Formula & Space group & System & Theory & Remark & Work function [eV] \\
\hline
In$_3$ZnBa & I4mm, no. 107 & (1 0 0) surface plane, thickness t = 4.7 Å & r2SCAN+rVV10 & - & 3.68 \\
Sc5SbTe4 & I4/m & (100) surface, 9.2 Å film & TASK & - & 2.64 \\
AlFeCr$_2$ & F$\bar{4}$3m, no. 216 & (1 1 0) surface plane, thickness t = 6.0 Å & optB86b-vdW & doubtful & 4.96 \\
Sn$_2$Pt$_4$YCa & P$\bar{6}$m2, no. 187 & (11$\bar{2}$0) surface plane, thickness t = 6.8 Å & DFT-HSE06 & - & 3.98 \\
MoNbS$_2$Se$_2$ & - & substitutional Te on the S site (next to 1 Mo and 2 Nb) in a sheet, 1 out of 12 & r2SCAN+SOC & doubtful & 5.64 \\
CuNiMg$_2$ & Fm$\bar{3}$m, no. 225 & (1 1 0) surface plane, thickness t = 8.7 Å & r2SCAN+rVV10 & - & 3.97 \\
Sc$_3$AsS$_2$ & P$\bar{3}$m1, no. 164 & (10$\bar{1}$0) surface plane, thickness t = 9.6 Å & DFT-r2SCAN & - & 3.61 \\
FeGaAl & I4mm & (110) surface, 10.7 Å film & DFT-HSE06 & doubtful & 4.28 \\
Al$_2$IrTi & - & (100)-oriented film, ~8 Å thick, outermost Al replaced by Si & DFT-r2SCAN & - & 4.22 \\
La$_2$AsSe & P4/mmm, no. 123 & (1 1 0) surface plane, thickness t = 15.2 Å & optB88-vdW & - & 2.93 \\
La2AlSi & Pmc21 & (010) surface, 6.1 Å film & DFT-HSE06 & - & 3.17 \\
RuLa$_2$Ca & C2/m, no. 12 & (1 0 0) surface plane, thickness t = 6.3 Å & rev-vdW-DF2 & - & 2.72 \\
ordered Zr$_{0.5}$Ti$_{0.5}$N & P$\bar{3}$m1, no. 164 & (10$\bar{1}$0) surface plane, thickness t = 9.0 Å & DFT-PBEsol & - & 3.80 \\
Sn$_5$Pd$_2$La$_4$ & C2/m, no. 12 & (1 1 0) surface plane, thickness t = 4.3 Å & vdW-DF-C09 & - & 3.31 \\
Ni$_2$TaMg & P4/mmm, no. 123 & (1 1 0) surface plane, thickness t = 8.7 Å & DFT-HSE06 & - & 4.17 \\
InNb$_3$ & P4/mmm, no. 123 & (1 1 0) surface plane, thickness t = 12.0 Å & DFT-PBEsol & - & 4.71 \\